## B2 W0.5Mo0.5
DFT-PBEsol results
stiffness matrix element C44: 131.5 GPa
νH: 0.293
longitudinal sound speed in the polycrystalline material: 5.750 km/s
polycrystalline transverse sound velocity: 3.109 km/s
Debye temperature from elastic wave velocities: 414.4 K

## Ge2Bi2Te5 in Cm, biaxial ε∥ = +3%, (010) plane
optB88-vdW results
strain energy: 10.21 meV/atom
mean in-plane stress (negative in compression): 1.423 GPa

## ReMoW2S8 in P-6m2
DFT-PBE results
D(E) averaged from about 0.4 eV below to about 0.4 eV above EF: 0.253 states/eV per atom

## CoRu in C2/m, +1.5% [010] uniaxial strain
MACE-MPA-0 (machine-learned potential) results
cell volume per atom: 12 Å³ per atom